Calculated properties

[DFT-PBEsol] diamond cubic Si (space group Fd-3m), Zr migration by the interstitial mechanism, path: the lowest for long-range travel, charge +1 (remark: a change of spin could lower the barrier; the same calculation in r2SCAN missed its lab check): minimum eigenvalue of ΔP_ij = P_ij(saddle) − ⟨P_ij(ground state)⟩, averaged over orientations, P being the elastic dipole tensor (positive for expansion) = -6.8 eV, middle eigenvalue of ΔP = P_saddle − ⟨P_ground state⟩, with ⟨ ⟩ the average over orientations (positive for lattice expansion) = 8.1 eV, largest eigenvalue of ΔP_ij = P_ij(saddle) − ⟨P_ij(ground state)⟩ averaged over orientations (positive for lattice expansion) = 10.6 eV
[rev-vdW-DF2//r2SCAN+rVV10] Ge(111) terminated by one H atom per outermost Ge atom, reaction Ge-H* + SiMe3(NMe2) → Ge-SiMe3* + HNMe2 (ligand exchange on a hydrogen-ended surface), 1.25 nm² cell (remark: not checked against measurements): E_ads before reaction (negative = bound) = -0.40 eV, net reaction energy including product desorption, from separated reactants to separated products = -0.07 eV, energy change from separated reactants to products still adsorbed on the surface = -0.38 eV, energy required to desorb the gaseous product = 0.32 eV
[r2SCAN+rVV10] a-Al2O3 with an OH site density of 7.2 sites/nm², reaction [C2F3O2]* + Mo(CO)6 → [C2F3O2]Mo(CO)5* + CO at a full inhibitor layer of CF3COOH (bound by CF3COOH + OH* → C2O2F3* + H2O; 3.6 per nm²), less one molecule per cell,, 1.11 nm² cell (remark: one patch of a glass that a learned potential made; the slab has a lower form): TS bond length of the reacting Mo–O pair = 3.17 Å, TS bond length of the reacting Mo–C pair = 3.47 Å
[a collision-limit estimate on PBE0-D3(BJ)] gas-phase reaction Sn(NMe2)3(OH) → Sn(NMe2)3 + OH (remark: not checked against measurements): common logarithm of an upper bound on the high-pressure-limit rate constant in s⁻¹ at 200 °C = -20.0, common logarithm of an upper bound on the high-pressure-limit rate constant in s⁻¹ at 300 °C = -13.5, common logarithm of an upper bound on the high-pressure-limit rate constant in s⁻¹ at 400 °C = -8.9
[LAK on r2SCAN geometries] a-InGaZnO (In:Ga:Zn = 2:1:2), Ga atom (neighbours O at 1.81, 1.85, 1.90 and 1.93 Å; nearest metal Zn at 3.09 Å; 4.44 Å from the defect) at an O vacancy (charge +1; the missing O was bonded to 2 Ga and 1 Zn; nearest metals Ga at 1.6 Å, Zn at 2.2 Å, Ga at 2.7 Å, Zn at 2.9 Å and Ga at 3.4 Å) (remark: not checked against measurements; a learned potential made the glass; the isotropic part lacks core polarization; this form is never the stable one in HSE06): A_iso(⁶⁹Ga) = 82.7 MHz, ⁶⁹Ga principal hyperfine coupling (smallest in magnitude) = 78.8 MHz, gallium-69 principal hyperfine parameter A of intermediate magnitude = 79.6 MHz, principal ⁶⁹Ga HFCC (largest in magnitude) = 89.5 MHz
[r2SCAN on HSE06 geometries] hafnium(IV) silicate (HfSiO4) (space group I41/amd, #141), N-on-O substitution, charge +2, spin 1/2, about C1 symmetry, nucleus: Hf with 7 O at 2.01 to 2.46 Å and 1 N at 2.19 Å, 2.19 Å from the atom with the most spin (remark: a lower, rearranged state exists; the isotropic part lacks core polarization): isotropic hyperfine coupling constant of ¹⁷⁷Hf = -13.9 MHz, ¹⁷⁷Hf anisotropic hyperfine parameter b (A∥ = a + 2b) = -0.57 MHz
[r2SCAN+rVV10//rev-vdW-DF2] C2H5 adsorbed on the Si/Ti termination of Ti5Si3(0001) (remark: the same calculation in rev-vdW-DF2 missed its lab check; run without spin, with rev-vdW-DF2's change with spin added; the program warned about an electronic state): formation energy ΔE_f with respect to gaseous CH4 and H2 = -0.18 eV
[r2SCAN+rVV10] a-SiO2 surface at a coverage of 4.1 F nm⁻², etch step (*O)SiF3 + HF(g) + HF(g) → *OH + HF(g) + SiF4(g) (HF breaking the last Si-O back bond, with a second HF as the proton's relay; once the site has reacted with 1 HF), at the Si that starts bonded to F at 1.56, F at 1.57, F at 1.57 and O at 1.61 Å, whose 1.61 Å bond breaks, 1.45 nm² cell (remark: one edge is a state of the slab's back; one patch of a glass that a learned potential made; one site of one small amorphous model; the surface is metastable, as it has a lower form): E_LUMO of the reacted slab (E_vac = 0, any gas product removed) = -1.92 eV
[ωB97M-V//PBE0-D3(BJ)] gaseous Fe(iPr-fmd)2, iPr-fmd: N,N'-diisopropylformamidinato: ground-state spin multiplicity = 5
[DFT-HSE06] cubic diamond (carbon), substitutional F, net spin 2 μB at charge -1 and 1 μB at charge -2: configuration-coordinate difference ΔQ between the q = -1 and q = -2 equilibrium geometries = 0.54 amu^½ Å, maximum displacement of any atom between the q = -1 and q = -2 geometries = 0.11 Å
[DFT-r2SCAN] wurtzite AlN with 16.7% Sc on the cation sublattice, (0001) film at -1% biaxial strain, one quasi-random Al40Sc8N48 cell, single domain (remark: not checked against measurements): stiffness coefficient C11 = 366 GPa, stiffness coefficient C12 = 155 GPa, stiffness coefficient C13 = 125 GPa, stiffness coefficient C33 = 314 GPa, stiffness coefficient C44 = 105 GPa
[LAK on r2SCAN geometries] amorphous In-Ga-Zn oxide (In:Ga:Zn = 1:2:1), O atom (neighbours Ga at 1.85 Å (which has 4 O), Zn at 1.93 Å (4 O), Zn at 1.98 Å (5 O); 2.59 Å from the defect) at interstitial H (charge 0; as H on metal; nearest metals Zn at 1.7 Å, Ga at 2.3 Å, Ga at 2.6 Å, Ga at 2.9 Å and Ga at 3.0 Å) (remark: a learned potential made the glass; this form is never the stable one in HSE06): ¹⁷O isotropic hfcc = -20.8 MHz, oxygen-17 principal hyperfine parameter A of smallest magnitude = -6.0 MHz, ¹⁷O hyperfine tensor eigenvalue of second-largest magnitude = -6.3 MHz, largest-magnitude principal component of the oxygen-17 hyperfine interaction = -50.3 MHz
[r2SCAN+rVV10] bare Ru(0001), reaction HfCp(NMe2)3 → Hf(C5H5)(NMe2)2* + NMe2* (HfCp(NMe2)3 = (cyclopentadienyl)tris(dimethylamido)hafnium) at a full inhibitor layer of 1,3-dimethylimidazol-2-ylidene (bound by IMe → C5H7N2* + ½ H2; 3.8 per nm²), less one molecule per cell,, 1.57 nm² cell: q_B(reacting Ru, TS) from Bader charge analysis = 0.13 e, q_B(reacting Hf, TS) from Bader charge analysis = 2.20 e, q_B(reacting N, TS) from Bader charge analysis = -1.10 e
[transition-state theory on r2SCAN+rVV10] β-Si3N4(0001) with 6.0 OH and 6.0 NH per nm², MoCl5 adsorbed, 1.50 nm² cell, gas at 10 Pa (remark: not checked against measurements; includes a surface proton's move; the slab has a lower form): log10 θ_eq of the intact molecule at 250 °C, neglecting reactions = 0.0
[LAK on r2SCAN geometries] InGaZnO4 with an amorphous structure, O atom (bonded to 1 In, 2 Ga and 1 Zn; 2.44 Å from the defect) at interstitial H (charge -1; as a hydroxyl; nearest metals Ga at 2.3 Å, Ga at 2.4 Å, Zn at 2.4 Å, In at 2.6 Å and Zn at 2.7 Å) (remark: such values missed their lab check; a learned potential made the glass; it may ionize in a larger cell; metals trap two of the electrons, and in HSE06 such forms are almost never as stable as charge +1; includes a lasting rearrangement of the glass): ¹⁷O QCC (C_Q) = -1.80 MHz
[DFT-PBEsol] (Li, Hf)-codoped w-AlN with Li on 12.5% and Hf on 25% of cation sites, stress-free, one quasi-random Al30Hf12Li6N48 cell: longitudinal acoustic velocity along c (open circuit) = 6.22 km s⁻¹
[PBEsol on r2SCAN geometries] Mo2C (space group Pbcn), Ru on C's site, rich limits set by the pure elements or spontaneous vacancies, ignoring other compounds (remark: not checked against measurements): Ru impurity formation energy in the Mo-rich limit, referenced to bulk Ru = 4.79 eV, Ru impurity formation energy in the C-rich limit, referenced to bulk Ru = 5.39 eV
[RPBE//r2SCAN+rVV10] hydroxylated monoclinic HfO2(001) surface with a bridging OH density of 7.6 nm⁻², reaction O-Hf(NMe2)3* + H2O → O-Hf(NMe2)2(OH)* + HNMe2 (co-reactant's ligand exchange; following O-H* + Hf(NMe2)4 → O-Hf(NMe2)3* + HNMe2; the grafted Hf is bonded to two O and one OH of the surface), 1.06 nm² cell (remark: r2SCAN+rVV10 missed its lab check on barriers): barrier height with respect to an intermediate = 0.28 eV, E_TS − E(separated reactants) = -0.05 eV, E_b,rev from an intermediate state = 0.64 eV, max(E_j − E_i) over all states i and later states j of the reaction path, including the desorbed state = 0.28 eV
[PBE0-D3(BJ)/SMD//B3LYP-D4 with 12 explicit outer waters] solution-phase equilibrium [NbF5(OH)]⁻ ⇄ [NbOF5]²⁻ + H⁺ (solvent: water) (remark: the same calculation in ωB97M-V/SMD missed its lab check; the method's mean absolute error on like measurements is 2.2 log units): acidity constant pK_a at 25 °C = 0.5
[HSE06-D3(BJ)//r2SCAN+rVV10] native copper oxide modeled as Cu2O(100) with 5.6 bridging OH nm⁻², inhibitor layer of acetic acid (bound by AcOH + OH* → C2H3O2* + H2O), 1.43 nm² cell (remark: r2SCAN+rVV10 missed its lab check on layers' densities and losses): ΔE_rxn per added molecule, 0 → 0.7 nm⁻² = -0.31 eV, ΔE_rxn per added molecule, 0.7 → 1.4 nm⁻² = 0.52 eV, ΔE_rxn per added molecule, 1.4 → 2.1 nm⁻² = -0.97 eV, ΔE_rxn per added molecule, 2.1 → 2.8 nm⁻² = 0.16 eV, ΔE_rxn per added molecule, 2.8 → 3.5 nm⁻² = -0.38 eV, ΔE_rxn per added molecule, 3.5 → 4.2 nm⁻² = -0.53 eV
[r2SCAN-D4//ωB97X-D3(BJ)] gas-phase ion-pair formation e⁻ + Mo(NtBu)2Me2 → Mo(NtBu)Me2⁻ + NtBu⁺ (rearranged) + e⁻ (remark: not checked against measurements; a ground state's spin is unsure): thermochemical threshold E_th(0 K) = 10.34 eV
[r2SCAN+rVV10] (Mg, Sn)-codoped w-AlN with Mg on 16.7% and Sn on 16.7% of cation sites, stress-free, one quasi-random Al32Mg8Sn8N48 cell, single domain (remark: not checked against measurements): stiffness coefficient C11 = 330 GPa, stiffness coefficient C12 = 125 GPa, stiffness coefficient C13 = 100 GPa, stiffness coefficient C33 = 309 GPa, stiffness coefficient C44 = 96 GPa
[scalar-relativistic Hartree-Fock] pair of neutral Sr and Pd atoms in vacuum, lowest electronic state found, relative to the separate atoms (remark: not checked against measurements): pair potential V(r) at r = 1.3 Å = 49.03 eV, pair potential V(r) at r = 1.4 Å = 31.33 eV, pair potential V(r) at r = 1.5 Å = 19.92 eV, pair potential V(r) at r = 1.6 Å = 12.57 eV, pair potential V(r) at r = 1.8 Å = 4.865 eV, pair potential V(r) at r = 2 Å = 1.724 eV
[r2SCAN+rVV10] one Na adatom on unsupported graphene with a hexagonal hexavacancy, one whole carbon ring taken out, where it lands, in a periodic sheet of 66 atoms: work function of the face carrying the atom = 4.30 eV